Simulation summary

Crystal; Symmetry; System; Method; Remark; Result
rhombohedral RbSmSe2; R-3m; (11-20) slab, 4.3 Å thick film; r2SCAN; -; total magnetic moment per atom 1.25 μB/atom
VZn2Ga; P4/mmm; neutral Zn-on-V antisite, 32-atom cell; PBEsol; -; DOS near EF (about ±0.4 eV) 0.443 states/eV per atom
MnAl5; P21/m; Sn substituting for Al (site 4 of 4), 1 in 30; MACE-MPA-0 (machine-learned potential); -; substitutional energy 0.64 eV
Sb2S3; -; neutral S-on-Sb antisite (site 2 of 2) in a sheet, 30-atom cell; HSE06; doubtful; workfunction 4.84 eV
hexagonal Ba3Sr; P-6m2; lanthanum incorporated on the barium sublattice (next to 12 Ba), 1 out of 27; PBEsol; -; DOS near EF (about ±0.4 eV) 1.642 states/eV per atom
tetragonal TiFePt2; P4/mmm; -; r2SCAN+rVV10; doubtful; "DOS near EF (about ±0.4 eV) 0.438 states/eV per atom; spin polarisation in the vicinity of the Fermi level -59.01 %; maximum site-projected spin moment 2.825 Bohr magnetons"
Ti3NbC2N2; R3m; Si substituting for C (next to 6 Ti), 1 in 8; PBEsol; -; DOS near EF (about ±0.4 eV) 0.373 states/eV per atom
tetragonal Sr3Sc2Cu2O5Se2; I4/mmm; neutral oxygen vacancy defect (4-fold site), 28-atom supercell, elemental reference states; vdW-DF; doubtful: it includes the strain energy of another functional's geometry; E_form 6.87 eV